LaNpN3 (Imma) / r2SCAN meta-GGA / separation of the two highest valence bands in the VBM spin channel: 0.17 eV
TlGdSiSe4 (P21) / r²SCAN+rVV10 / separation of the two highest valence bands in the VBM spin channel: 0.03 eV
stannite Cu2MnGeSe4 / r2SCAN meta-GGA / separation of the two highest valence bands in the VBM spin channel: 0.00 eV
Rb2Fe2O(AsO4)2 (Pnma) / r²SCAN+U / separation of the two highest valence bands in the VBM spin channel: 0.38 eV